Simulation summary

| formula | system | theory | remark | result |
|---|---|---|---|---|
| substitutional fluorine impurity (F_O) in low-density (5.53 g cm⁻³) amorphous InGaZnO$_{4}$ | O site with Zn–O = 1.96 Å and In–O = 2.05, 2.07 Å before defect formation | HSE06 | a learned potential made the glass; not checked against measurements; one site in one model | ΔE for filling V_O with ½F$_{2}$ (q = 0 → +1, E$_{F}$ = E$_{CBM}$, negative if favorable) -4.21 eV; ΔE for filling V_O with ½F$_{2}$ (q = +2 → +1, E$_{F}$ = E$_{CBM}$, negative if favorable) -5.17 eV |
| one Cl atom replacing one O atom in amorphous In-Ga-Zn oxide (In:Ga:Zn atomic ratio 10:1:1) | at an O site with original In–O bond lengths of 2.01, 2.12 and 2.14 Å | HISS | a learned potential made the glass; not checked against measurements; one site in one model | ΔE for filling V_O with ½Cl$_{2}$ (q = 0 → +1, E$_{F}$ = E$_{CBM}$, negative if favorable) -1.39 eV; ΔE for filling V_O with ½Cl$_{2}$ (q = +2 → +1, E$_{F}$ = E$_{CBM}$, negative if favorable) -2.43 eV |
| F on O's site in amorphous In2O3 | mean over sites | DD-PBE0 | a learned potential made the glass; not checked against measurements; the sites that gave a value needn't be typical | ΔE for filling V_O with ½F$_{2}$ (q = 0 → +1, E$_{F}$ = E$_{CBM}$, negative if favorable) -4.48 eV; ΔE for filling V_O with ½F$_{2}$ (q = +2 → +1, E$_{F}$ = E$_{CBM}$, negative if favorable) -4.18 eV |
| one F atom replacing one O atom in amorphous In-Ga-Zn oxide (In:Ga:Zn atomic ratio 2:3:1) | O site with Ga–O = 1.87 Å and In–O = 2.12, 2.14 Å before defect formation | DD-PBE0 | a learned potential made the glass; not checked against measurements; one site in one model | ΔE for filling V_O with ½F$_{2}$ (q = 0 → +1, E$_{F}$ = E$_{CBM}$, negative if favorable) -3.88 eV; ΔE for filling V_O with ½F$_{2}$ (q = +2 → +1, E$_{F}$ = E$_{CBM}$, negative if favorable) -4.88 eV |
| F dopant at the O site of amorphous Ga-Zn-O with cation ratio Ga:Zn = 2:1 | at an O site with original Ga–O bond lengths of 1.89, 1.93 and 1.96 Å | HSE06 (relaxed in HSE06) | a learned potential made the glass; not checked against measurements; one site in one model | ΔE for filling V_O with ½F$_{2}$ (q = 0 → +1, E$_{F}$ = E$_{CBM}$, negative if favorable) -4.67 eV; ΔE for filling V_O with ½F$_{2}$ (q = +2 → +1, E$_{F}$ = E$_{CBM}$, negative if favorable) -4.35 eV |
| F dopant at the O site of amorphous In-Ga-O with cation ratio In:Ga = 3:1 | averaged over 3 sites where the replaced O was coordinated by 1 In and 2 Ga | HSE06 | a learned potential made the glass; not checked against measurements | ΔE for filling V_O with ½F$_{2}$ (q = +2 → +1, E$_{F}$ = E$_{CBM}$, negative if favorable) -3.85 eV |
| F dopant at the O site of amorphous In-Zn-O with cation ratio In:Zn = 1:1 | mean across sites | r2SCAN | a learned potential made the glass; not checked against measurements; the sites that gave a value needn't be typical | ΔE for filling V_O with ½F$_{2}$ (q = 0 → +1, E$_{F}$ = E$_{CBM}$, negative if favorable) -4.89 eV |
| F on O's site in amorphous In-Ga-Zn oxide (In:Ga:Zn = 2:1:2) | at an O site originally bonded to Zn at 2.01 Å, In at 2.08 Å, In at 2.19 Å, In at 2.24 Å | HISS | a learned potential made the glass; not checked against measurements; one site in one model | ΔE for filling V_O with ½F$_{2}$ (q = 0 → +1, E$_{F}$ = E$_{CBM}$, negative if favorable) -4.01 eV; ΔE for filling V_O with ½F$_{2}$ (q = +2 → +1, E$_{F}$ = E$_{CBM}$, negative if favorable) -5.98 eV |
| F dopant at the O site of amorphous In-Zn-O with cation ratio In:Zn = 1:2 | O site with Zn–O = 1.88 Å and In–O = 2.03, 2.05 Å before defect formation | DD-PBE0 | a learned potential made the glass; not checked against measurements; one site in one model | ΔE for filling V_O with ½F$_{2}$ (q = 0 → +1, E$_{F}$ = E$_{CBM}$, negative if favorable) -3.40 eV; ΔE for filling V_O with ½F$_{2}$ (q = +2 → +1, E$_{F}$ = E$_{CBM}$, negative if favorable) -5.06 eV |
| one N atom replacing one O atom in amorphous In-Ga-Zn oxide (In:Ga:Zn atomic ratio 1:3:2) | O site originally coordinated by three Ga at 1.86, 1.87 and 2.19 Å and one In at 2.30 Å | HISS | a learned potential made the glass; not checked against measurements, and a related check on crystals missed; one site in one model | ΔE for filling V_O with ½N$_{2}$ (q = 0 → -1, E$_{F}$ = E$_{CBM}$, negative if favorable) -0.67 eV; ΔE for filling V_O with ½N$_{2}$ (q = +2 → -1, E$_{F}$ = E$_{CBM}$, negative if favorable) -2.05 eV |
| one F atom replacing one O atom in amorphous In-Ga-Zn oxide (In:Ga:Zn atomic ratio 3:1:2) | in place of an O atom that was bonded to four In atoms at 2.10, 2.18, 2.21 and 2.27 Å | DD-PBE0 | a learned potential made the glass; not checked against measurements; one site in one model | ΔE for filling V_O with ½F$_{2}$ (q = 0 → +1, E$_{F}$ = E$_{CBM}$, negative if favorable) -4.60 eV; ΔE for filling V_O with ½F$_{2}$ (q = +2 → +1, E$_{F}$ = E$_{CBM}$, negative if favorable) -4.89 eV |
| N dopant at the O site of amorphous In-Ga-O with cation ratio In:Ga = 1:2 | O site coordinated by two Ga (1.85, 2.21 Å) and two In (2.12, 2.19 Å) in the pristine host | HISS | a learned potential made the glass; not checked against measurements, and a related check on crystals missed; one site in one model | ΔE for filling V_O with ½N$_{2}$ (q = 0 → -1, E$_{F}$ = E$_{CBM}$, negative if favorable) -1.73 eV; ΔE for filling V_O with ½N$_{2}$ (q = +2 → -1, E$_{F}$ = E$_{CBM}$, negative if favorable) -3.34 eV |
| Cl on O's site in amorphous Ga-Zn oxide (Ga:Zn = 1:1) | at an O site originally bonded to Ga at 1.83 Å, Ga at 1.88 Å, Zn at 1.99 Å | r2SCAN | a learned potential made the glass; not checked against measurements; one site in one model; includes a lasting rearrangement of the glass | ΔE for filling V_O with ½Cl$_{2}$ (q = 0 → +1, E$_{F}$ = E$_{CBM}$, negative if favorable) -2.12 eV; ΔE for filling V_O with ½Cl$_{2}$ (q = +2 → +1, E$_{F}$ = E$_{CBM}$, negative if favorable) -2.97 eV |
| one N atom replacing one O atom in amorphous In-Ga-Zn oxide (In:Ga:Zn atomic ratio 3:1:1) | O site with Zn–O = 1.91 Å and In–O = 2.02, 2.03 Å before defect formation | HSE06 | a learned potential made the glass; not checked against measurements, and a related check on crystals missed; one site in one model | ΔE for filling V_O with ½N$_{2}$ (q = 0 → -1, E$_{F}$ = E$_{CBM}$, negative if favorable) 1.47 eV |
| N dopant at the O site of amorphous Ga-Zn-O with cation ratio Ga:Zn = 5:1 | at an O site with original Ga–O bond lengths of 1.83, 1.86 and 1.93 Å | HSE06 (relaxed in HSE06) | a learned potential made the glass; not checked against measurements, and a related check on crystals missed; one site in one model; includes a lasting rearrangement of the glass | ΔE for filling V_O with ½N$_{2}$ (q = 0 → -1, E$_{F}$ = E$_{CBM}$, negative if favorable) -1.10 eV; ΔE for filling V_O with ½N$_{2}$ (q = +2 → -1, E$_{F}$ = E$_{CBM}$, negative if favorable) -3.36 eV |
| one F atom replacing one O atom in amorphous In-Ga-Zn oxide (In:Ga:Zn atomic ratio 3:2:1) | at an O site originally bonded to Ga at 1.88 Å, Zn at 2.15 Å, In at 2.17 Å, Ga at 2.25 Å | r2SCAN | a learned potential made the glass; not checked against measurements; one site in one model | ΔE for filling V_O with ½F$_{2}$ (q = 0 → +1, E$_{F}$ = E$_{CBM}$, negative if favorable) -4.29 eV; ΔE for filling V_O with ½F$_{2}$ (q = +2 → +1, E$_{F}$ = E$_{CBM}$, negative if favorable) -4.46 eV |
| one N atom replacing one O atom in amorphous In-Ga-Zn oxide (In:Ga:Zn atomic ratio 2:1:1) | oxygen position formerly bound to one zinc (1.94 Å) and three indium atoms (2.12, 2.14, 2.19 Å) | HSE06 | a learned potential made the glass; not checked against measurements, and a related check on crystals missed; one site in one model | ΔE for filling V_O with ½N$_{2}$ (q = 0 → -1, E$_{F}$ = E$_{CBM}$, negative if favorable) 0.31 eV; ΔE for filling V_O with ½N$_{2}$ (q = +2 → -1, E$_{F}$ = E$_{CBM}$, negative if favorable) 0.04 eV |
| N dopant at the O site of amorphous In-Zn-O with cation ratio In:Zn = 2:1 | at an O site with original In–O bond lengths of 2.05, 2.11 and 2.13 Å | HSE06 | a learned potential made the glass; not checked against measurements, and a related check on crystals missed; one site in one model | ΔE for filling V_O with ½N$_{2}$ (q = 0 → -1, E$_{F}$ = E$_{CBM}$, negative if favorable) 0.99 eV; ΔE for filling V_O with ½N$_{2}$ (q = +2 → -1, E$_{F}$ = E$_{CBM}$, negative if favorable) 1.32 eV |
| F on O's site in amorphous In-Zn oxide (In:Zn = 1:5) | at an O site originally bonded to Zn at 1.94 Å, Zn at 1.94 Å, Zn at 2.03 Å, Zn at 2.14 Å | r2SCAN | a learned potential made the glass; not checked against measurements; one site in one model | ΔE for filling V_O with ½F$_{2}$ (q = 0 → +1, E$_{F}$ = E$_{CBM}$, negative if favorable) -5.14 eV; ΔE for filling V_O with ½F$_{2}$ (q = +2 → +1, E$_{F}$ = E$_{CBM}$, negative if favorable) -4.04 eV |
| F on O's site in amorphous Ga2O3 | at an O site originally bonded to Ga at 1.79 Å, Ga at 1.86 Å, Ga at 1.98 Å | r2SCAN | a learned potential made the glass; not checked against measurements; one site in one model | ΔE for filling V_O with ½F$_{2}$ (q = 0 → +1, E$_{F}$ = E$_{CBM}$, negative if favorable) -3.61 eV; ΔE for filling V_O with ½F$_{2}$ (q = +2 → +1, E$_{F}$ = E$_{CBM}$, negative if favorable) -5.87 eV |
| N on O's site in amorphous In-Ga-Zn oxide (In:Ga:Zn = 1:2:1) | at an O site originally bonded to Zn at 1.93 Å, Zn at 1.94 Å, Zn at 2.01 Å, Ga at 2.02 Å | HSE06 (relaxed in HSE06) | a learned potential made the glass; not checked against measurements, and a related check on crystals missed; one site in one model | ΔE for filling V_O with ½N$_{2}$ (q = 0 → -1, E$_{F}$ = E$_{CBM}$, negative if favorable) 0.66 eV; ΔE for filling V_O with ½N$_{2}$ (q = +2 → -1, E$_{F}$ = E$_{CBM}$, negative if favorable) 0.81 eV |
| N dopant at the O site of amorphous Ga-Zn-O with cation ratio Ga:Zn = 1:5 | O site originally coordinated by two Ga at 1.82 and 1.84 Å and one Zn at 1.98 Å | HSE06 (relaxed in HSE06) | a learned potential made the glass; not checked against measurements, and a related check on crystals missed; one site in one model | ΔE for filling V_O with ½N$_{2}$ (q = 0 → -1, E$_{F}$ = E$_{CBM}$, negative if favorable) -0.42 eV; ΔE for filling V_O with ½N$_{2}$ (q = +2 → -1, E$_{F}$ = E$_{CBM}$, negative if favorable) -0.72 eV |
| one N atom replacing one O atom in amorphous In-Ga-Zn oxide (In:Ga:Zn atomic ratio 1:1:2) | on a fourfold-coordinated O site with Zn (1.97, 2.07 Å) and In (2.13, 2.29 Å) neighbors in the defect-free host | DD-PBE0 | a learned potential made the glass; not checked against measurements, and a related check on crystals missed; one site in one model | ΔE for filling V_O with ½N$_{2}$ (q = 0 → -1, E$_{F}$ = E$_{CBM}$, negative if favorable) -0.02 eV; ΔE for filling V_O with ½N$_{2}$ (q = +2 → -1, E$_{F}$ = E$_{CBM}$, negative if favorable) -1.74 eV |
| one F atom replacing one O atom in amorphous In-Ga-Zn oxide (In:Ga:Zn atomic ratio 1:4:1) | at an O site with original Ga–O bond lengths of 1.80, 1.81 and 2.03 Å | DD-PBE0 | a learned potential made the glass; not checked against measurements; one site in one model | ΔE for filling V_O with ½F$_{2}$ (q = 0 → +1, E$_{F}$ = E$_{CBM}$, negative if favorable) -3.16 eV; ΔE for filling V_O with ½F$_{2}$ (q = +2 → +1, E$_{F}$ = E$_{CBM}$, negative if favorable) -6.47 eV |
| one N atom replacing one O atom in amorphous In-Ga-Zn oxide (In:Ga:Zn atomic ratio 2:1:3) | O site with Ga–O = 1.78 Å and Zn–O = 1.88, 1.97 Å before defect formation | HSE06 | a learned potential made the glass; not checked against measurements, and a related check on crystals missed; one site in one model | ΔE for filling V_O with ½N$_{2}$ (q = 0 → -1, E$_{F}$ = E$_{CBM}$, negative if favorable) 1.02 eV; ΔE for filling V_O with ½N$_{2}$ (q = +2 → -1, E$_{F}$ = E$_{CBM}$, negative if favorable) 0.73 eV |
| one F atom replacing one O atom in amorphous In-Ga-Zn oxide (In:Ga:Zn atomic ratio 1:3:6) | oxygen position formerly bound to one gallium (1.83 Å) and three zinc atoms (1.94, 1.94, 2.40 Å) | HSE06 | a learned potential made the glass; not checked against measurements; one site in one model | ΔE for filling V_O with ½F$_{2}$ (q = 0 → +1, E$_{F}$ = E$_{CBM}$, negative if favorable) -3.95 eV; ΔE for filling V_O with ½F$_{2}$ (q = +2 → +1, E$_{F}$ = E$_{CBM}$, negative if favorable) -4.50 eV |
| one F atom replacing one O atom in amorphous In-Ga-Zn oxide (In:Ga:Zn atomic ratio 5:1:6) | O site originally coordinated by two Zn at 1.90 and 1.93 Å and one In at 2.09 Å | DD-PBE0 | a learned potential made the glass; not checked against measurements; one site in one model; includes a lasting rearrangement of the glass | ΔE for filling V_O with ½F$_{2}$ (q = 0 → +1, E$_{F}$ = E$_{CBM}$, negative if favorable) -4.32 eV; ΔE for filling V_O with ½F$_{2}$ (q = +2 → +1, E$_{F}$ = E$_{CBM}$, negative if favorable) -4.64 eV |
| F dopant at the O site of amorphous In-Ga-O with cation ratio In:Ga = 1:1 | O site originally coordinated by two Ga at 1.84 and 1.86 Å and one In at 2.08 Å | HSE06 (relaxed in HSE06) | a learned potential made the glass; not checked against measurements; one site in one model | ΔE for filling V_O with ½F$_{2}$ (q = 0 → +1, E$_{F}$ = E$_{CBM}$, negative if favorable) -4.39 eV; ΔE for filling V_O with ½F$_{2}$ (q = +2 → +1, E$_{F}$ = E$_{CBM}$, negative if favorable) -3.68 eV |